I* on Co(0001) / RPBE//rev-vdW-DF2 (remark: the same calculation in rev-vdW-DF2 missed its lab check) / adsorption energy (negative if bound): -2.57 eV / formation energy (against HI(g) and H2(g)): -1.54 eV
SiH<sub>3</sub>F adsorbed on the (111) facet of CoSi<sub>2</sub> with Si as the terminating layer / rev-vdW-DF2 (remark: this method missed its lab check) / adsorption energy (negative if bound): -0.26 eV / formation energy (against HF(g), SiH4(g) and H2(g)): -1.36 eV
dimethylaluminum chloride, Me2AlCl, on Ge(111) with a single H atop each top-layer Ge, molecular adsorption, coverage 0.80 nm⁻² / RPBE-D3//r2SCAN+rVV10 (remark: not checked against measurements; counts from the monomer, though the vapour can be largely dimers) / adsorption energy (negative if bound): -0.51 eV
Ru(acac)3 adsorbed on Ru(0001) precovered with 3.8 NH per nm², 1.59 nm² cell, acac: acetylacetonate / rev-vdW-DF2 (remark: this method missed its lab check on clean surfaces) / adsorption energy (negative if bound): -2.22 eV / change in adsorption energy from the clean surface (positive if weaker): 0.93 eV
Al(CH<sub>3</sub>)<sub>3</sub> adsorbed on the Al/Rh-terminated RhAl(110) surface / RPBE//rev-vdW-DF2 (remark: the same calculation in rev-vdW-DF2 missed its lab check) / adsorption energy (negative if bound): -0.42 eV / formation energy (against Al(s), CH4(g) and H2(g)): 1.68 eV
phenol adsorbed on hydroxylated anatase TiO2(001), with 4.7 terminal OH per nm², molecular adsorption, coverage 0.78 nm⁻² / rev-vdW-DF2//r2SCAN+rVV10 (remark: not checked against measurements; the real surface's reconstruction is left out) / adsorption energy (negative if bound): -0.86 eV
H<sub>2</sub>S adsorbed on freestanding graphene, molecular adsorption, coverage 0.77 nm⁻² / rev-vdW-DF2//r2SCAN+rVV10 (remark: not checked against measurements) / adsorption energy (negative if bound): -0.17 eV
SF<sub>6</sub> on α-cristobalite SiO<sub>2</sub>(101) with 4.9 single silanols per nm², molecular adsorption, coverage 0.61 nm⁻² / r2SCAN+rVV10 (remark: this method missed its lab check) / adsorption energy (negative if bound): -0.30 eV
SiI<sub>4</sub>/δ-Ni<sub>2</sub>Si(100) (Ni-terminated, axes b < a < c) / rev-vdW-DF2 (remark: this method missed its lab check; some starts fell apart, so it may be short-lived) / adsorption energy (negative if bound): -2.00 eV / formation energy (against HI(g), SiH4(g) and H2(g)): -4.66 eV
CO adsorbed on Al/Ni-terminated NiAl(110) precovered with 8.5 CO per nm², 0.94 nm² cell / RPBE//rev-vdW-DF2 (remark: the same calculation in rev-vdW-DF2 missed its lab check on clean surfaces) / adsorption energy (negative if bound): 0.28 eV / change in adsorption energy from the clean surface (positive if weaker): 1.20 eV
H<sub>2</sub> on the monoclinic HfO<sub>2</sub>(-111) facet, hydroxylated with 2.3 terminal and 2.3 bridging OH per nm² and carrying 2.3 H<sub>2</sub>O per nm², molecular adsorption, coverage 0.76 nm⁻² / RPBE-D3//r2SCAN+rVV10 (remark: not checked against measurements) / adsorption energy (negative if bound): -0.10 eV
cyclo[CH2CH2CH2CHCH] adsorbed on Ru/Si-terminated CsCl-type RuSi(110) / rev-vdW-DF2 (remark: this method missed its lab check) / adsorption energy (negative if bound): -1.06 eV / formation energy (against CH4(g) and H2(g)): 3.75 eV
Zr(NEtMe)4 adsorbed on amorphous Al2O3 with 7.2 F per nm², molecular adsorption, coverage 0.45 nm⁻² / ωB97M-V//r2SCAN+rVV10 (remark: not checked against measurements; one small patch, and a learned potential made the glass; the surface is metastable, as it has a lower form) / adsorption energy (negative if bound): -2.90 eV
N<sub>2</sub>H<sub>4</sub> on NH-precovered Rh(111) (7.9 NH/nm²), surface cell area 1.01 nm² / r2SCAN+rVV10//rev-vdW-DF2 (remark: the same calculation in rev-vdW-DF2 missed its lab check on clean surfaces; the layer rearranges into a higher form than its reference, and a lower one may exist; the slab's lower magnetic state isn't used) / adsorption energy (negative if bound): -0.75 eV / change in adsorption energy from the clean surface (positive if weaker): 1.01 eV
CH<sub>3</sub>CH<sub>2</sub>CH<sub>3</sub> adsorbed on Si-terminated PtSi(011) (axes b < a < c) / rev-vdW-DF2 (remark: this method missed its lab check) / adsorption energy (negative if bound): -0.32 eV / formation energy (against CH4(g) and H2(g)): 1.02 eV
(3-aminopropyl)triethoxysilane adsorbed on Si(100)-(2×1), with one H on each dimer atom, molecular adsorption, coverage 0.42 nm⁻² / HSE06-D3//r2SCAN+rVV10 (remark: not checked against measurements) / adsorption energy (negative if bound): -0.71 eV
iPrOH adsorbed on Ir(111), with a quarter layer of O in fcc hollows (2×2), molecular adsorption, coverage 0.98 nm⁻² / rev-vdW-DF2 (remark: not checked against measurements) / adsorption energy (negative if bound): -1.01 eV
Al(C<sub>2</sub>H<sub>5</sub>)<sub>3</sub> adsorbed on the Al/Sc-terminated Al<sub>3</sub>Sc(111) surface / RPBE//rev-vdW-DF2 (remark: the same calculation in rev-vdW-DF2 missed its lab check) / adsorption energy (negative if bound): -0.05 eV / formation energy (against Al(s), CH4(g) and H2(g)): 4.91 eV
Cu(111) with adsorbed SiH<sub>2</sub>(CH<sub>3</sub>)<sub>2</sub> / rev-vdW-DF2 (remark: this method missed its lab check) / adsorption energy (negative if bound): -0.48 eV / formation energy (against CH4(g), SiH4(g) and H2(g)): -0.01 eV
MoO<sub>2</sub> on the Mo/Si-terminated (110) surface of tetragonal MoSi<sub>2</sub> / RPBE//rev-vdW-DF2 (remark: the same calculation in rev-vdW-DF2 missed its lab check) / adsorption energy (negative if bound): -4.22 eV / formation energy (against Mo(s), H2O(g) and H2(g)): -0.63 eV
Mo(111) with adsorbed AlI / r2SCAN+rVV10//rev-vdW-DF2 (remark: the same calculation in rev-vdW-DF2 missed its lab check) / adsorption energy (negative if bound): -4.46 eV / formation energy (against Al(s), HI(g) and H2(g)): -3.60 eV
HF on the fluorinated β-Ga<sub>2</sub>O<sub>3</sub>(010) surface carrying 2.9 terminal and 8.7 bridging F atoms per nm², molecular adsorption, coverage 0.73 nm⁻² / HSE06-D3//r2SCAN+rVV10 (remark: not checked against measurements; the surface is metastable, as it has a lower form) / adsorption energy (negative if bound): -1.18 eV
Co(EtCp)2 adsorbed on Al/Co-terminated CoAl(110) / rev-vdW-DF2 (remark: this method missed its lab check) / adsorption energy (negative if bound): -1.73 eV / formation energy (against Co(s), CH4(g) and H2(g)): 12.81 eV
BuOH adsorbed on 4H-SiC(0001), with one OH on each top Si atom, molecular adsorption, coverage 1.02 nm⁻² / r2SCAN+rVV10 in VASP (remark: not checked against measurements; an idealized termination) / adsorption energy (negative if bound): -0.70 eV
NH<sub>2</sub> adsorbed on a clean amorphous InGaZnO<sub>4</sub> surface, molecular adsorption, coverage 0.86 nm⁻² / rev-vdW-DF2//r2SCAN+rVV10 (remark: not checked against measurements; the gap nearly closes, so it's sensitive to the cell and method; one small patch, and a learned potential made the glass) / adsorption energy (negative if bound): -1.60 eV
HfCp(NMe2)3 adsorbed on TiN(111), with a full layer of O in the places of the next N, molecular adsorption, coverage 0.68 nm⁻² / r2SCAN+rVV10 (remark: not checked against measurements; an idealized termination; a bond of the surface opens) / adsorption energy (negative if bound): -2.01 eV
SiH<sub>2</sub>I<sub>2</sub>/β-Si<sub>3</sub>N<sub>4</sub>(0001) adsorption system with site densities of 6.0 per nm² for NH<sub>2</sub> and 6.0 per nm² for NH, molecular adsorption, coverage 0.67 nm⁻² / HSE06-D3//r2SCAN+rVV10 (remark: not checked against measurements) / adsorption energy (negative if bound): -0.89 eV
Ru(EtCp)2 adsorbed on hydroxylated bixbyite Y2O3(111), with 3.1 bridging OH per nm², molecular adsorption, coverage 0.52 nm⁻² / HSE06-D3//r2SCAN+rVV10 (remark: not checked against measurements) / adsorption energy (negative if bound): -1.42 eV
MeCHO adsorbed on W(110), with half a layer of O in threefold hollows (2×1), molecular adsorption, coverage 0.88 nm⁻² / r2SCAN+rVV10 (remark: not checked against measurements) / adsorption energy (negative if bound): -1.76 eV
O<sub>3</sub> on clean monoclinic ZrO<sub>2</sub>(-111), molecular adsorption, coverage 0.75 nm⁻² / r2SCAN+rVV10 / adsorption energy (negative if bound): -1.21 eV
CH<sub>2</sub>CHNH<sub>2</sub> adsorbed on the (111) facet of NiSi<sub>2</sub> with Si as the terminating layer / r2SCAN+rVV10//rev-vdW-DF2 (remark: the same calculation in rev-vdW-DF2 missed its lab check) / adsorption energy (negative if bound): -1.25 eV / formation energy (against CH4(g), NH3(g) and H2(g)): 1.88 eV
SiCl<sub>4</sub>* on bixbyite In<sub>2</sub>O<sub>3</sub>(111) fluorinated with 3.4 bridging F per nm², molecular adsorption, coverage 0.56 nm⁻² / ωB97M-V//r2SCAN+rVV10 (remark: not checked against measurements; at best metastable, as a reacted form is lower in r2SCAN+rVV10; a bond of the surface opens) / adsorption energy (negative if bound): -1.09 eV